Simulation summary

Fe3B2(301) surface [P4/mbm, No. 127] / r²SCAN / surface formation energy: 2.80 J/m2
Ca4LaAsSe4 [I4/m] / HSE / theoretical bandgap energy: 1.47 eV
Bi3SbS6 [Pm] / r²SCAN / modulus of rigidity: 11 GPa / Young's modulus E: 29 GPa
Sm2Ti3O9 [P-3c1, No. 165] / HSE (remark: 4f levels left out) / theoretical bandgap energy: 3.94 eV
BaHgSe2(100) surface [I4/mcm, No. 140] / r2SCAN+rVV10 / surface formation energy: 0.45 J/m2
AuGaS2 [Ibam, No. 72] / r2SCAN+rVV10 / bulk modulus: 33 GPa
Mg3HfBe2B26 [P-1, No. 2] / r2SCAN+rVV10 / mean atomic volume: 8.2 Å^3/atom
CaAlC [R-3m], (01-18) surface / r2SCAN+rVV10 / work function: 2.59 eV
RbLa4InTe4 [P2/m] / GGA-PBEsol / mean atomic volume: 35.5 Å^3/atom
TaIr2 [Cmmm, No. 65] / r²SCAN / crystal density: 20.57 g/cc / energy above the convex hull of competing phases: -4 meV per atom / atomisation energy per atom: 8.12 eV atom⁻¹ / density of states at the Fermi level: 0.42 per eV per atom
lithium scandium oxide [R-3m, No. 166] / r²SCAN / crystal density: 3.44 g/cc / energy above the convex hull of competing phases: 44 meV per atom / atomisation energy per atom: 6.03 eV atom⁻¹
GaGeTe [P63mc] / r2SCAN+D4 / modulus of rigidity: 21 GPa / Young's modulus E: 51 GPa
Mg3Ga2Te4O18 [R32], (01-15) surface / r²SCAN (remark: may be polar) / surface formation energy: 1.10 J/m2
PbPoO3 [P21/c], (010) surface / r²SCAN / ionization potential: 5.21 eV
Ni2ZrSb [P63/mmc] / r²SCAN / orientationally averaged coefficient of linear thermal expansion α_L at 300 K from fully quasiharmonic r²SCAN calculations: 12.5 ppm/K / percentage of the positive CTE contribution offset by negative-Grüneisen modes at 300 K (r2SCAN): 0.00 % / minimum principal CTE α_min at 300 K (r2SCAN): 9.0 ppm/K / largest principal value of the r²SCAN thermal expansion tensor at 300 K: 17.1 ppm/K
LiSr2AlSb2Se [P2/m, No. 10] / r²SCAN / mean atomic volume: 28.8 Å^3/atom
GdIn6GaSe20 [P21, No. 4] / r2SCAN+rVV10 (remark: the magnetic order is undecided) / largest atom-resolved magnetic moment: 6.98 μ_B / magnetisation μ_0M: 0.10 T / energy advantage of parallel spin alignment over the best alternative arrangement: 0.0 meV per magnetic atom
FeGeSi30 [P1, No. 1] / r2SCAN+rVV10 / mean atomic volume: 19.9 Å^3/atom
KNaBaCu4O8 [Pmmn, No. 59] / r²SCAN / heat of formation: -1.26 eV atom⁻¹
Cs2B3C13 [Pmm2, No. 25] / r²SCAN / mean atomic volume: 15.2 Å^3/atom
Sr3ZrSi2O9 [P21/c, No. 14], As-for-Si substitution / the study of a defect in HSE06 (with r2SCAN's lattice and size correction) / HSE06 arsenic donor ionization energy: 2.96 eV / acceptor transition level of the defect above the valence band maximum (HSE06): 3.40 eV / HSE06 ionization energy of the deepest defect level, measured from the nearer band edge: 2.96 eV
Ga4AlN5 [P-4m2, No. 115] / r2SCAN+rVV10 (remark: without LO-TO splitting) / maximum zone-center phonon frequency (no LO-TO splitting): 825 cm-1
Y2Zr2O7 [Ama2] / HSE / static dielectric constant: 24.4
PaPtAl [F-43m] / r²SCAN / modulus of rigidity: 34 GPa / Young's modulus E: 95 GPa